Relaxed structures from a DFT study of Pd on Bi's site in BiSbTe3 (P2/m)

They can include metastable forms and reference structures, such as a clean host or a free molecule. Learned potentials proposed many of the starting structures, and made any amorphous part.

A periodic cell (Bi9PdSb10Te30, charge -1), relaxed in r2SCAN+rVV10 with forces of up to 0.12 eV/Å left:
50
Lattice="-7.5259 8.6777 0.0044 5.0161 4.3389 10.3884 2.5098 8.6777 -10.3928" pbc="T T T"
Sb 1.321 10.834 -8.462
Bi -2.479 13.078 -8.369
Te -3.617 15.543 -6.963
Te 0.118 8.683 -6.73
Te 0.122 12.977 -6.696
Te -1.218 6.517 -3.765
Te 2.415 8.689 -3.704
Te -1.246 10.836 -3.747
Te 2.412 12.971 -3.715
Te -5.096 13.067 -3.676
Te -1.271 15.122 -3.725
Sb 1.23 6.517 -1.981
Bi -2.516 8.67 -2.018
Sb 1.255 10.841 -1.983
Sb -6.302 10.884 -1.964
Bi -2.505 12.975 -1.983
Bi 5.106 12.985 -1.967
Sb 1.262 15.109 -1.994
Bi -2.508 17.335 -2.016
Te -0.025 4.339 -0.055
Te 3.756 6.506 0.008
Te -0.005 8.679 0.032
Te 3.723 10.851 -0.008
Te -0.011 13.007 0.006
Te 3.74 15.201 -0.035
Te -0.001 17.326 0.013
Te -3.893 6.73 0.19
Te -3.891 10.633 0.174
Pd -4.946 8.676 1.819
Sb 6.345 10.899 1.929
Bi 2.484 4.301 1.996
Sb -1.227 15.202 2.018
Sb -1.261 6.577 2.073
Bi 2.503 8.668 2.064
Sb -1.26 10.799 2.084
Bi 2.498 13.046 2.055
Te 1.405 1.828 3.422
Te -2.479 8.663 3.659
Te 5.154 8.705 3.686
Te -2.47 12.98 3.709
Te 1.201 6.468 3.801
Te 1.231 10.849 3.79
Te 1.193 15.215 3.79
Te 3.765 6.545 6.62
Te -3.726 10.82 6.623
Te -0.148 8.665 6.664
Te -0.111 13.012 6.712
Bi 2.467 8.665 8.301
Sb -1.281 10.839 8.404
Te -2.506 13.01 10.345

A periodic cell (Bi9PdSb10Te30, charge -1, atomic moments summing to 1.4 μB), relaxed in r2SCAN+rVV10:
50
Lattice="-7.5259 8.6777 0.0044 5.0161 4.3389 10.3884 2.5098 8.6777 -10.3928" pbc="T T T"
Sb 1.328 10.842 -8.408
Bi -2.493 13.063 -8.349
Te -3.661 15.438 -6.892
Te 0.113 8.673 -6.713
Te 0.118 13.013 -6.684
Te -1.212 6.506 -3.753
Te -1.216 10.852 -3.754
Te 2.444 8.674 -3.701
Te 2.485 12.977 -3.689
Te -5.089 13.052 -3.693
Te -1.219 15.138 -3.712
Sb 1.24 6.503 -1.982
Bi -2.503 8.679 -2.027
Sb 1.272 10.826 -1.993
Sb -6.323 10.868 -2.014
Bi -2.536 12.944 -1.96
Bi 5.095 12.996 -1.958
Sb 1.256 15.127 -1.972
Bi -2.483 17.312 -2.013
Te -0.006 4.332 -0.035
Te 0.006 8.674 0
Te 3.747 10.844 0.008
Te 0.009 13.012 -0.002
Te -3.756 15.186 0.007
Te 3.763 15.174 -0.006
Te 0.015 17.335 0.011
Te -3.847 6.633 0.079
Te -7.38 8.678 0.092
Te -3.837 10.725 0.097
Pd -5.021 8.683 1.81
Bi 2.472 4.321 2.027
Sb -1.294 6.538 1.991
Sb -1.302 10.831 1.978
Sb 6.342 10.885 1.972
Bi 2.492 13.021 2.044
Sb -1.231 15.199 2.016
Bi 2.486 8.682 2.071
Te -2.733 8.674 3.435
Te 1.352 1.946 3.517
Te 5.136 8.677 3.7
Te -2.45 12.979 3.694
Te 1.163 6.5 3.779
Te 1.183 10.83 3.779
Te 1.212 15.213 3.779
Te 3.769 6.522 6.652
Te -0.131 8.679 6.69
Te -3.702 10.831 6.653
Te -0.095 13.025 6.691
Bi 2.452 8.725 8.388
Sb -1.267 10.84 8.396

A periodic cell (Bi9PdSb10Te30, charge +1), relaxed in r2SCAN+rVV10:
50
Lattice="-7.5259 8.6777 0.0044 5.0161 4.3389 10.3884 2.5098 8.6777 -10.3928" pbc="T T T"
Sb 1.294 10.83 -8.422
Bi -2.489 13.042 -8.351
Te -3.622 15.525 -6.954
Te 0.109 8.666 -6.709
Te 0.136 12.994 -6.678
Te -1.197 6.514 -3.768
Te -1.199 10.86 -3.767
Te 2.457 8.675 -3.682
Te 2.479 12.982 -3.705
Te -5.085 13.083 -3.695
Te -1.199 15.167 -3.708
Sb 1.247 6.512 -1.967
Bi -2.488 8.678 -2.042
Sb 1.24 10.797 -1.983
Sb -6.306 10.864 -2.035
Bi -2.488 13.024 -2.032
Bi 5.023 12.97 -2.005
Bi -2.496 17.343 -1.971
Sb 1.263 15.152 -1.94
Te -0.03 4.336 -0.034
Te 0.007 8.693 0.008
Te 3.748 10.867 0.017
Te -0.007 12.999 0.029
Te -3.754 15.185 0.022
Te 3.773 15.181 0.007
Te 0.033 17.334 0.012
Te -3.859 6.684 0.138
Te -7.352 8.681 0.09
Te -3.875 10.675 0.133
Pd -5.02 8.67 1.725
Bi 2.492 4.333 2.001
Sb -1.281 6.49 1.99
Sb -1.29 10.856 1.986
Sb 6.291 10.891 1.959
Sb -1.241 15.208 2.041
Bi 2.471 8.674 2.106
Bi 2.471 13.038 2.086
Te 1.396 1.846 3.441
Te -2.843 8.648 3.405
Te 5.139 8.698 3.712
Te -2.459 12.999 3.699
Te 1.161 6.486 3.796
Te 1.158 10.824 3.808
Te 1.198 15.226 3.811
Te 3.775 6.517 6.609
Te -0.156 8.659 6.684
Te -3.681 10.82 6.667
Te -0.098 13.027 6.697
Bi 2.508 8.664 8.291
Sb -1.269 10.839 8.415

A periodic cell (Bi9PdSb10Te30, charge -3), relaxed in r2SCAN+rVV10:
50
Lattice="-7.5259 8.6777 0.0044 5.0161 4.3389 10.3884 2.5098 8.6777 -10.3928" pbc="T T T"
Bi -2.479 13.13 -8.351
Sb 1.482 10.785 -8.257
Pd -4.194 17.418 -8.146
Te 0.051 13.093 -6.656
Te 0.056 8.699 -6.641
Te -3.66 15.26 -6.6
Te 3.833 10.837 -6.546
Te -1.202 6.487 -3.757
Te -1.227 10.844 -3.757
Te 2.44 8.697 -3.684
Te 2.388 13.011 -3.684
Te -5.088 13.071 -3.745
Te -1.197 15.191 -3.723
Bi 5.032 13.009 -2.053
Sb 1.242 6.458 -2.002
Bi -2.5 8.675 -2.027
Sb -6.287 10.876 -2.021
Bi -2.548 12.923 -1.975
Bi -2.461 17.315 -2.042
Sb 1.284 10.851 -1.938
Sb 1.273 15.181 -1.947
Te 0.046 4.29 -0.052
Te -3.799 6.547 -0.025
Te 0.012 8.653 -0.019
Te -3.77 10.785 -0.008
Te 3.757 10.859 -0.004
Te 0.019 13.039 -0.039
Te -3.754 15.175 -0.009
Te 3.777 15.176 -0.028
Te 0.019 17.385 -0.009
Bi 2.488 4.256 2.02
Bi 2.532 8.682 2.018
Sb -1.297 10.756 1.99
Bi 2.491 13.023 1.989
Sb -1.238 15.231 1.998
Sb -1.279 6.582 2.075
Sb 6.503 11.006 2.147
Te -2.485 8.685 3.578
Te 1.234 6.47 3.725
Te 5.085 8.602 3.706
Te 1.247 10.845 3.731
Te -2.427 12.952 3.658
Te 1.216 15.215 3.73
Te 3.812 6.486 6.627
Te -3.704 10.822 6.608
Te -0.026 8.626 6.651
Te -0.049 13.008 6.657
Bi 2.444 8.714 8.429
Sb -1.205 10.817 8.363
Te -2.428 13.005 10.133

A periodic cell (Bi9PdSb10Te30, charge -2, atomic moments summing to 0.7 μB), relaxed in r2SCAN+rVV10:
50
Lattice="-7.5259 8.6777 0.0044 5.0161 4.3389 10.3884 2.5098 8.6777 -10.3928" pbc="T T T"
Sb 1.332 10.848 -8.434
Bi -2.489 13.078 -8.359
Te -3.651 15.452 -6.908
Te 0.113 8.685 -6.725
Te 0.111 13.001 -6.688
Te -1.225 6.506 -3.755
Te 2.415 8.686 -3.715
Te -1.239 10.839 -3.749
Te -5.099 13.048 -3.689
Te 2.452 12.967 -3.703
Te -1.252 15.121 -3.731
Sb 1.229 6.513 -1.986
Bi -2.515 8.676 -2.02
Sb -6.32 10.879 -1.984
Sb 1.284 10.851 -1.99
Sb 1.253 15.103 -2.011
Bi -2.487 17.313 -2.049
Bi -2.557 12.904 -1.93
Bi 5.158 13.012 -1.928
Te -0.02 4.341 -0.051
Te 3.759 6.51 -0.002
Te -7.432 8.669 0.042
Te 0 8.666 0.01
Te 3.734 10.843 -0.008
Te -0.003 13.016 -0.008
Te 3.743 15.186 -0.032
Te -0.006 17.33 0.009
Te -3.874 6.669 0.117
Te -3.852 10.684 0.129
Pd -4.933 8.68 1.902
Bi 2.466 4.299 2.012
Sb -1.276 6.576 2.044
Sb -1.285 10.806 2.03
Sb 6.362 10.887 1.958
Bi 2.507 13.033 2.028
Sb -1.228 15.2 2.001
Bi 2.502 8.68 2.052
Te 1.356 1.91 3.481
Te -2.557 8.672 3.573
Te 5.143 8.686 3.688
Te -2.46 12.968 3.693
Te 1.194 6.487 3.783
Te 1.217 10.848 3.767
Te 1.206 15.212 3.765
Te -3.729 10.838 6.622
Te 3.76 6.546 6.651
Te -0.152 8.685 6.662
Te -0.104 13.022 6.698
Bi 2.412 8.733 8.386
Sb -1.269 10.839 8.395

A periodic cell (Bi9PdSb10Te30, atomic moments summing to 0.7 μB), relaxed in r2SCAN+rVV10:
50
Lattice="-7.5259 8.6777 0.0044 5.0161 4.3389 10.3884 2.5098 8.6777 -10.3928" pbc="T T T"
Sb 1.306 10.831 -8.444
Bi -2.483 13.057 -8.358
Te -3.62 15.524 -6.951
Te 0.111 8.677 -6.717
Te 0.128 12.987 -6.686
Te -1.206 6.515 -3.765
Te -1.224 10.849 -3.757
Te 2.435 8.687 -3.694
Te 2.454 12.98 -3.706
Te -5.092 13.076 -3.691
Te -1.239 15.136 -3.718
Sb 1.24 6.514 -1.975
Bi -2.506 8.673 -2.031
Sb 1.248 10.828 -1.988
Sb -6.307 10.874 -2
Bi -2.504 12.995 -2.007
Bi 5.077 12.981 -1.97
Sb 1.261 15.125 -1.969
Bi -2.499 17.336 -1.995
Te -0.025 4.331 -0.051
Te 3.763 6.507 0.012
Te -7.445 8.676 0.017
Te -0.001 8.685 0.018
Te 3.736 10.858 0.008
Te -0.005 13.013 0.012
Te 3.751 15.19 -0.013
Te 0.017 17.333 0.015
Te -3.876 10.662 0.147
Te -3.881 6.707 0.168
Pd -4.987 8.676 1.773
Sb 6.318 10.897 1.947
Bi 2.487 4.319 1.994
Sb -1.268 6.525 2.023
Sb -1.272 10.833 2.027
Sb -1.234 15.207 2.03
Bi 2.486 8.671 2.08
Bi 2.482 13.04 2.067
Te 1.397 1.848 3.437
Te -2.666 8.657 3.508
Te 5.143 8.701 3.698
Te -2.467 12.992 3.704
Te 1.176 6.481 3.795
Te 1.186 10.829 3.798
Te 1.195 15.221 3.798
Te 3.773 6.526 6.615
Te -0.152 8.662 6.675
Te -3.701 10.828 6.651
Te -0.106 13.02 6.701
Bi 2.488 8.663 8.294
Sb -1.276 10.84 8.407

A periodic cell (Bi9PdSb10Te30, charge -3), relaxed in r2SCAN+rVV10:
50
Lattice="-7.5259 8.6777 0.0044 5.0161 4.3389 10.3884 2.5098 8.6777 -10.3928" pbc="T T T"
Sb 1.359 10.795 -8.415
Bi -2.544 13.1 -8.333
Te -3.763 15.269 -6.762
Te 0.128 8.648 -6.733
Te 3.754 10.71 -6.668
Te 0.079 12.955 -6.711
Te -1.203 6.472 -3.759
Te -1.243 10.818 -3.763
Te -1.23 15.159 -3.764
Te 2.405 8.647 -3.7
Te -5.142 13.013 -3.713
Te 2.405 12.953 -3.69
Sb -6.385 10.838 -2.057
Sb 1.183 6.475 -1.983
Bi -2.538 8.653 -2.009
Sb 1.243 10.821 -1.975
Bi -2.521 12.992 -2.021
Bi 5.1 13.004 -1.966
Sb 1.253 15.087 -1.976
Bi -2.526 17.299 -2.021
Te -3.886 10.823 -0.188
Te -0.003 4.309 -0.031
Te -3.834 6.546 -0.012
Te -0.049 8.645 0.006
Te 3.719 10.81 -0.024
Te 0.001 12.996 -0.043
Te -3.771 15.16 0
Te 3.745 15.157 -0.043
Te -0.001 17.319 -0.018
Sb -1.293 6.532 2.042
Sb 6.425 10.859 1.994
Bi 2.477 12.983 2.041
Sb -1.276 15.174 1.97
Bi 2.433 4.208 2.096
Bi 2.472 8.703 2.06
Sb -1.56 10.688 2.09
Pd -4.132 9.91 2.28
Te 5.099 8.615 3.662
Te -2.468 13.007 3.711
Te 1.195 15.167 3.734
Te 1.166 6.496 3.765
Te -2.476 8.533 3.81
Te 1.277 10.853 3.787
Te 3.712 6.489 6.597
Te -3.739 10.808 6.624
Te -0.082 8.688 6.685
Te -0.11 12.999 6.671
Bi 2.414 8.722 8.449
Sb -1.265 10.807 8.373
Te -2.478 12.984 10.375

A periodic cell (Bi9PdSb10Te30, charge -3), relaxed in r2SCAN+rVV10:
50
Lattice="-7.5259 8.6777 0.0044 5.0161 4.3389 10.3884 2.5098 8.6777 -10.3928" pbc="T T T"
Sb 1.384 10.873 -8.316
Bi -2.513 13.177 -8.3
Te 0.113 8.69 -6.716
Te 0.082 12.979 -6.662
Te -3.764 15.351 -6.697
Te 3.733 10.826 -6.641
Te -1.216 6.512 -3.765
Te -1.227 10.882 -3.778
Te 2.407 8.688 -3.703
Te -5.119 13.038 -3.674
Te 2.415 13.034 -3.681
Te -1.225 15.181 -3.741
Sb 1.208 6.511 -1.971
Bi -2.534 8.718 -2.034
Sb -6.327 10.886 -1.962
Sb 1.251 10.857 -1.993
Sb 1.256 15.144 -2.009
Bi -2.5 17.321 -2.04
Bi -2.561 12.926 -1.941
Bi 5.094 13.025 -1.931
Te -3.882 6.544 -0.239
Te 0.006 4.338 -0.044
Te 3.752 6.511 -0.015
Te -7.481 8.672 -0.012
Te -0.029 8.672 -0.01
Te -3.786 10.795 0.013
Te 3.738 10.857 -0.028
Te 0.018 13.034 -0.03
Te 3.755 15.207 -0.033
Te -0.01 17.376 0.006
Sb 6.402 10.913 1.947
Sb -1.331 10.825 1.984
Bi 2.506 13.046 1.998
Sb -1.227 15.229 1.974
Bi 2.422 4.293 2.117
Sb -1.459 6.649 2.116
Bi 2.476 8.666 2.051
Pd -4.07 7.326 2.258
Te 5.136 8.685 3.651
Te 1.218 10.863 3.73
Te -2.441 12.974 3.673
Te 1.194 15.193 3.744
Te 1.275 6.52 3.807
Te -2.464 8.796 3.775
Te 3.841 6.493 6.63
Te -3.827 10.858 6.582
Te -0.077 8.692 6.673
Te -0.102 13.021 6.662
Sb -1.332 10.862 8.325
Bi 2.488 8.672 8.363

A periodic cell (Bi19PdSb20Te60, charge +1), relaxed in r2SCAN+rVV10:
100
Lattice="10.0357 4.3389 -10.3972 -2.5098 13.0166 10.3928 12.5419 4.3389 10.384" pbc="T T T"
Te 11.418 6.157 -6.985
Te 7.608 4.312 -6.722
Te 9.968 4.347 -3.683
Te 6.309 6.475 -3.725
Te 13.873 6.511 -3.747
Te 9.984 8.633 -3.701
Bi 5.02 4.326 -2.029
Sb 8.775 6.491 -1.98
Sb 16.27 6.497 -1.975
Bi 12.54 8.654 -2.012
Sb 8.755 10.836 -1.997
Te 7.496 4.333 0.009
Te 3.755 6.49 0.002
Te 11.266 6.505 0.017
Te 7.521 8.67 -0.004
Te 15.048 8.689 0.012
Te 11.279 10.857 -0.019
Te 7.519 12.999 -0.047
Te 3.651 1.995 0.116
Te 11.173 15.379 0.117
Te 7.707 17.352 0.1
Pd 10.01 17.348 1.684
Sb 21.352 10.82 1.948
Sb 6.284 15.21 1.947
Bi 2.5 4.317 2
Bi 9.993 4.315 2.044
Sb 6.272 6.509 2.002
Sb 13.802 6.499 1.992
Bi 2.483 8.667 2.039
Bi 10.011 8.685 2.037
Bi 17.549 8.672 2.031
Sb 13.801 10.846 1.997
Sb 6.276 10.852 1.989
Bi 10.028 13.027 1.986
Bi 17.546 13.032 2.044
Sb 13.752 15.191 1.967
Te 8.893 15.506 3.39
Te 12.168 17.346 3.368
Te 5.067 4.319 3.673
Te 16.234 6.5 3.745
Te 5.078 8.683 3.687
Te 12.603 8.668 3.68
Te 16.233 10.841 3.742
Te 8.705 10.882 3.747
Te 5.113 13.018 3.678
Te 12.588 13.017 3.67
Te 20.161 12.976 3.683
Te 1.177 6.473 3.764
Te 8.707 6.505 3.755
Te 16.194 15.197 3.751
Te 11.347 6.518 6.643
Te 3.824 10.856 6.629
Te 11.35 10.867 6.635
Te 3.826 15.198 6.636
Te 11.347 15.2 6.643
Te 18.862 15.168 6.619
Te 7.454 4.372 6.742
Te 3.827 6.532 6.679
Te -0.074 8.684 6.709
Te 7.449 8.697 6.717
Te 14.981 8.693 6.706
Te 14.972 13.024 6.706
Te 7.477 13.073 6.687
Te 14.92 17.37 6.69
Bi 10.025 4.34 8.349
Bi 2.517 8.667 8.333
Bi 2.512 13.02 8.336
Bi 17.55 17.34 8.333
Sb 13.775 6.519 8.375
Bi 10.041 8.703 8.363
Sb -1.275 10.852 8.394
Sb 6.255 10.869 8.388
Sb 13.767 10.855 8.403
Bi 10.04 13.028 8.362
Bi 17.553 13.019 8.372
Sb 6.262 15.185 8.405
Sb 13.759 15.183 8.396
Bi 10.039 17.351 8.369
Sb 6.271 6.543 8.467
Te 8.786 6.513 10.395
Te 5.001 8.712 10.389
Te 12.53 8.669 10.378
Te 8.768 10.851 10.386
Te 4.997 13.019 10.378
Te 12.533 13.005 10.395
Te 8.767 15.188 10.392
Te 16.295 15.18 10.387
Te 12.541 17.354 10.399
Te 16.308 19.523 10.374
Sb 11.299 10.835 12.392
Bi 7.486 13.012 12.419
Sb 3.72 15.169 12.352
Sb 11.291 15.175 12.379
Bi 15.048 17.358 12.422
Te 10.085 12.998 14.071
Te 6.149 15.15 14.148
Te 13.722 15.18 14.136
Te 10.086 17.336 14.069
Te 8.837 15.196 17.033
Te 12.463 17.367 17.074

A periodic cell (Bi19PdSb20Te60, charge -2, atomic moments summing to 0.7 μB), relaxed in r2SCAN+rVV10:
100
Lattice="10.0357 4.3389 -10.3972 -2.5098 13.0166 10.3928 12.5419 4.3389 10.384" pbc="T T T"
Te 11.378 6.215 -6.91
Te 7.627 4.321 -6.719
Te 13.835 6.527 -3.776
Te 9.971 4.346 -3.7
Te 6.31 6.447 -3.7
Te 9.973 8.646 -3.707
Sb 8.743 6.477 -1.991
Sb 16.322 6.555 -2.027
Bi 12.54 8.698 -2.041
Sb 8.776 10.829 -2.014
Bi 4.957 4.226 -1.914
Te 7.52 4.334 -0.003
Te 3.756 6.493 -0.003
Te 11.287 6.509 0.015
Te 7.523 8.664 0
Te 15.045 8.679 0.001
Te 11.28 10.849 0.002
Te 7.527 12.994 -0.022
Te 3.673 2 0.118
Te 11.189 15.36 0.132
Pd 10.096 17.343 1.929
Bi 2.493 4.261 2.033
Bi 10.012 4.324 2.027
Sb 6.272 6.478 1.996
Sb 13.806 6.499 1.972
Bi 2.487 8.649 2.035
Bi 10.017 8.689 2.031
Bi 17.568 8.669 2.008
Sb 6.286 10.849 1.988
Sb 21.407 10.807 1.968
Sb 13.81 10.873 1.978
Bi 17.572 13.019 2.032
Bi 10.016 13.079 2.022
Sb 6.349 15.203 1.982
Sb 13.777 15.247 2.028
Te 8.831 15.426 3.491
Te 12.468 17.351 3.553
Te 5.06 4.304 3.706
Te 16.25 6.499 3.734
Te 5.074 8.657 3.684
Te 12.617 8.671 3.672
Te 16.248 10.836 3.735
Te 8.707 10.868 3.745
Te 5.116 13.017 3.677
Te 12.595 13.034 3.687
Te 20.171 12.977 3.677
Te 1.182 6.459 3.76
Te 8.704 6.493 3.752
Te 16.242 15.178 3.754
Te 11.364 6.51 6.644
Te 11.354 10.854 6.64
Te 11.35 15.199 6.64
Te 18.882 15.174 6.627
Te 7.477 4.358 6.736
Te 3.776 6.582 6.698
Te -0.05 8.689 6.732
Te 7.449 8.691 6.703
Te 14.982 8.675 6.715
Te 3.816 10.857 6.667
Te 7.462 13.047 6.695
Te 14.983 13.03 6.698
Te 3.813 15.184 6.662
Te 14.967 17.372 6.675
Bi 17.562 17.35 8.331
Sb 6.262 6.51 8.42
Sb 13.793 6.499 8.422
Bi 10.038 8.668 8.357
Sb -1.254 10.843 8.442
Sb 6.254 10.849 8.405
Sb 13.787 10.839 8.397
Bi 2.506 13.014 8.396
Bi 10.041 13.023 8.361
Bi 17.571 12.977 8.357
Sb 6.254 15.193 8.393
Sb 13.784 15.199 8.387
Bi 10.051 17.381 8.356
Bi 10.178 4.343 8.469
Bi 2.481 8.754 8.468
Te 8.769 6.506 10.376
Te 5.03 8.691 10.399
Te 12.543 8.678 10.37
Te 8.783 10.85 10.39
Te -2.418 13.01 10.42
Te 5.019 13.022 10.397
Te 12.54 13.011 10.382
Te 8.776 15.183 10.391
Te 16.3 15.171 10.388
Te 12.54 17.347 10.398
Te 16.282 19.514 10.357
Sb 11.305 10.826 12.397
Bi 7.519 13.013 12.429
Sb 3.74 15.12 12.445
Sb 11.307 15.186 12.361
Bi 15.067 17.352 12.403
Te 10.11 12.996 14.078
Te 13.734 15.172 14.125
Te 10.098 17.335 14.069
Te 6.203 15.166 14.159
Te 8.864 15.192 17.046
Te 12.471 17.356 17.105

A periodic cell (Bi19PdSb20Te60, atomic moments summing to 0.7 μB), relaxed in r2SCAN+rVV10:
100
Lattice="10.0357 4.3389 -10.3972 -2.5098 13.0166 10.3928 12.5419 4.3389 10.384" pbc="T T T"
Te 11.418 6.155 -6.981
Te 7.616 4.317 -6.741
Te 13.853 6.527 -3.761
Te 9.974 4.346 -3.684
Te 6.315 6.463 -3.715
Te 9.981 8.641 -3.701
Bi 5.016 4.314 -2.007
Sb 8.772 6.482 -1.973
Sb 16.293 6.535 -2.014
Bi 12.535 8.666 -2.017
Sb 8.767 10.836 -2.006
Te 7.511 4.34 0.004
Te 3.758 6.491 -0.002
Te 11.276 6.511 0.014
Te 7.53 8.669 -0.002
Te 15.051 8.69 0.001
Te 11.284 10.864 -0.01
Te 7.525 13 -0.044
Te 3.65 1.985 0.134
Te 11.17 15.409 0.157
Pd 10.04 17.357 1.742
Sb 21.375 10.809 1.926
Sb 6.309 15.217 1.928
Bi 2.503 4.295 1.999
Bi 10.002 4.319 2.039
Sb 6.275 6.502 1.995
Sb 13.813 6.503 1.98
Bi 2.487 8.663 2.038
Bi 10.016 8.693 2.039
Bi 17.556 8.674 2.013
Sb 6.287 10.857 1.987
Sb 13.812 10.863 1.986
Bi 17.562 13.029 2.03
Bi 10.033 13.053 1.991
Sb 13.777 15.219 2.002
Te 8.884 15.511 3.396
Te 12.349 17.352 3.477
Te 5.06 4.319 3.68
Te 16.247 6.503 3.734
Te 5.082 8.682 3.682
Te 12.618 8.672 3.673
Te 16.246 10.84 3.734
Te 8.709 10.885 3.748
Te 5.127 13.033 3.665
Te 12.599 13.028 3.678
Te 20.177 12.965 3.665
Te 1.181 6.468 3.761
Te 8.706 6.505 3.752
Te 16.228 15.189 3.753
Te 11.357 6.523 6.634
Te 3.825 10.864 6.643
Te 11.355 10.869 6.63
Te 3.826 15.194 6.649
Te 11.355 15.209 6.637
Te 18.875 15.166 6.621
Te 7.452 4.371 6.727
Te 3.807 6.555 6.681
Te -0.065 8.687 6.715
Te 7.451 8.699 6.709
Te 14.987 8.689 6.705
Te 14.985 13.029 6.701
Te 7.479 13.071 6.696
Te 14.945 17.376 6.674
Bi 17.557 17.347 8.327
Bi 10.094 4.343 8.386
Sb 6.277 6.529 8.443
Sb 13.777 6.512 8.384
Bi 2.517 8.682 8.357
Bi 10.042 8.697 8.351
Sb -1.268 10.859 8.406
Sb 6.26 10.865 8.397
Sb 13.78 10.852 8.393
Bi 2.514 13.022 8.364
Bi 10.051 13.035 8.357
Bi 17.567 13.012 8.371
Sb 6.266 15.191 8.409
Sb 13.777 15.198 8.389
Bi 10.05 17.365 8.363
Te 8.783 6.511 10.375
Te 5.019 8.707 10.386
Te 12.537 8.673 10.364
Te 8.781 10.855 10.383
Te -2.436 13.016 10.394
Te 5.011 13.027 10.387
Te 12.545 13.013 10.385
Te 8.778 15.191 10.391
Te 16.304 15.18 10.382
Te 12.55 17.358 10.393
Te 16.297 19.519 10.353
Sb 11.309 10.833 12.388
Bi 7.508 13.015 12.42
Sb 3.733 15.145 12.399
Sb 11.311 15.188 12.365
Bi 15.062 17.362 12.409
Te 10.105 13 14.065
Te 13.733 15.185 14.129
Te 10.1 17.34 14.062
Te 6.18 15.157 14.153
Te 8.855 15.193 17.03
Te 12.474 17.368 17.083

A periodic cell (Bi19PdSb20Te60, charge -1), relaxed in r2SCAN+rVV10:
100
Lattice="10.0357 4.3389 -10.3972 -2.5098 13.0166 10.3928 12.5419 4.3389 10.384" pbc="T T T"
Te 11.404 6.152 -7.001
Te 7.611 4.331 -6.755
Te 13.819 6.511 -3.79
Te 9.957 4.333 -3.688
Te 6.302 6.439 -3.714
Te 9.951 8.618 -3.707
Sb 16.304 6.554 -2.058
Bi 5.007 4.297 -1.992
Sb 8.748 6.463 -1.957
Bi 12.523 8.669 -2.048
Sb 8.762 10.823 -2.025
Te 7.512 4.327 0.006
Te 3.751 6.488 -0.007
Te 11.28 6.517 0.005
Te 7.518 8.665 0.005
Te 15.035 8.687 -0.02
Te 11.288 10.86 -0.013
Te 7.523 12.997 -0.038
Te 3.634 1.955 0.157
Te 11.154 15.43 0.186
Pd 10.054 17.36 1.779
Sb 21.383 10.796 1.918
Sb 6.332 15.224 1.915
Bi 2.505 4.279 1.999
Bi 10.01 4.326 2.039
Sb 6.276 6.482 1.998
Sb 13.81 6.513 1.981
Bi 2.488 8.654 2.039
Bi 10.011 8.704 2.04
Bi 17.548 8.679 1.99
Sb 6.29 10.86 1.998
Sb 13.808 10.875 1.974
Bi 17.561 13.015 2.006
Bi 10.03 13.07 1.979
Sb 13.781 15.258 2.065
Te 8.897 15.533 3.388
Te 5.048 4.325 3.702
Te 16.247 6.515 3.73
Te 5.078 8.684 3.686
Te 12.615 8.7 3.676
Te 16.242 10.848 3.73
Te 12.591 13.046 3.687
Te 20.18 12.96 3.655
Te 5.134 13.068 3.666
Te 12.568 17.357 3.67
Te 1.17 6.468 3.758
Te 8.702 6.514 3.756
Te 8.707 10.898 3.759
Te 16.266 15.176 3.757
Te 11.356 6.508 6.599
Te 3.822 10.858 6.638
Te 11.353 10.855 6.615
Te 18.875 15.146 6.61
Te 11.349 15.201 6.619
Te 7.395 4.353 6.672
Te 3.764 6.557 6.655
Te -0.073 8.669 6.707
Te 7.442 8.681 6.686
Te 14.988 8.66 6.7
Te 7.471 13.048 6.683
Te 14.984 13.016 6.686
Te 3.82 15.175 6.656
Te 14.968 17.357 6.653
Bi 10.043 8.675 8.325
Bi 10.045 13.031 8.345
Bi 10.043 17.374 8.347
Bi 17.55 17.353 8.315
Bi 10.122 4.339 8.376
Sb 6.263 6.513 8.408
Sb 13.774 6.49 8.39
Bi 2.513 8.691 8.359
Sb -1.279 10.85 8.407
Sb 6.259 10.848 8.4
Sb 13.779 10.844 8.383
Bi 2.51 13.009 8.382
Bi 17.56 13.006 8.365
Sb 6.261 15.183 8.407
Sb 13.783 15.206 8.374
Te 12.522 4.335 10.299
Te 8.751 6.504 10.333
Te 16.275 19.522 10.33
Te 5.017 8.704 10.381
Te 12.535 8.672 10.351
Te 8.777 10.847 10.372
Te 5.014 13.021 10.395
Te 12.543 13.015 10.377
Te 8.777 15.188 10.391
Te 16.302 15.174 10.383
Te 12.541 17.354 10.394
Sb 11.311 10.827 12.387
Bi 7.521 13.009 12.425
Sb 11.317 15.196 12.36
Bi 15.066 17.367 12.397
Sb 3.741 15.104 12.477
Te 10.109 13.004 14.068
Te 13.737 15.193 14.126
Te 10.104 17.36 14.069
Te 6.216 15.185 14.171
Te 8.853 15.163 17.001
Te 12.478 17.342 17.08
